Mn₂CoAl [F4̄3m, cubic], Au_Co defect, 1 of 8 replaced / r2SCAN+rVV10 / net μ_spin per cell: 66 μ_B / highest spin moment of any atom: 3.786 μ_B
YBiV₂O₈ [I4̄m2, tetragonal], H_O defect (site 2 of 2), 4.17% H-doped / vdW-DF2 / net μ_spin per cell: 1 μ_B / highest spin moment of any atom: 0.812 μ_B
CaWO₄ [I4₁/a, tetragonal], Au_W defect, 1 of 8 replaced / DFT (PBEsol) / net μ_spin per cell: 3 μ_B / highest spin moment of any atom: 0.617 μ_B
Ba₃MoO₆ [C2/m, monoclinic], Lu_Ba defect (6-fold site), 1 of 12 replaced / DFT (PBEsol) (remark: doubtful: the moment doesn't fit the electron count, so bands are partly filled on this k-mesh) / net μ_spin per cell: 0.778 μ_B / highest spin moment of any atom: 0.190 μ_B